Compound  Symmetry  Case  Theory  Result  measured
CdZn3SSe3  R3m, #160  -  r²SCAN  volume 19.1 Å³/atom  -
FeMn2Ru6Nb3  Immm, #71  -  PBEsol+DMFT  largest lasting moment of a d shell in the paramagnet 3.765 μB; largest instantaneous moment of a d shell 3.903 μB  -
LaPtNiSn  R3m  -  r²SCAN  density of states within about 0.2 eV of the Fermi level 0.566 states/eV per atom; mean Fermi velocity 4.946 10⁵ m/s; Drude plasma energy (mean over directions) 4.611 eV; Drude plasma energy (in the basal plane) 5.235 eV; Drude plasma energy (along c) 2.993 eV; resistivity times mean free path, ρλ (mean over directions) 13.91 10⁻¹⁶ Ω m²  -
GaCu3  Pm-3m, #221  -  GGA-PBEsol  lowest optical phonon at the zone centre (negative if imaginary) 157.3 cm⁻¹  -
CdHgSnGeAs4  I-4  -  GGA-PBEsol  bulk modulus 57 GPa  -
TiZrHfN3  P6_3mc, #186  -  r²SCAN  density 8.975 g/cm³; mean distance to the nearest neighbour 2.217 Å; lattice constant a 3.094 Å; lattice constant c 16.05 Å; mean distance from the Ti site to its 6 nearest neighbours 2.188 Å  -
MgB2GeN4  I-42m, #121  under 8 GPa  GGA-PBEsol  lowest optical phonon at the zone centre (negative if imaginary) 320.4 cm⁻¹; mean electronic relative permittivity 5.312; long-wavelength refractive index (mean over directions) 2.305; birefringence (extraordinary less ordinary index) 0.098  -
Mg2GeO4 (magnesium orthogermanate)  Fd-3m, #227  uniaxial strain ε = -1.5% along [001]  HSE06  calculated smallest direct gap 5.296 eV; energy relative to the unstrained cell 1.599 meV/atom; uniaxial stress, positive in tension -3.397 GPa  Mg2GeO4 (spinel, Fd-3m): optical gap 5.1 eV (film, spectroscopic ellipsometry)
Hg4S3Se  R3m  -  r²SCAN  volume 26.9 Å³/atom  -
PtSnS2Se2  P-3m1, #164  +2% biaxial strain parallel to (0001), zero out-of-plane strain  r²SCAN+rVV10  calculated band gap 0.33 eV  -
Zr2NiPb  P21/m  -  HSE06  calculated band gap 0.00 eV  -
AlGaIn3Sb5  R3m, #160  -  HSE06  calculated band gap 0.29 eV  -
NiRuCoSc3  I4/mmm, #139  -  r²SCAN  formation energy -0.48 eV/atom  -
CdPb4STe4  R3m, #160  -  HSE06  calculated smallest direct gap 1.009 eV  -
Rb2SrPb2Se4  C2/m  -  GGA-PBEsol  bulk modulus 19 GPa  -
TaLu3O7  C222_1, #20  -  HSE06  volume 12.8 Å³/atom  -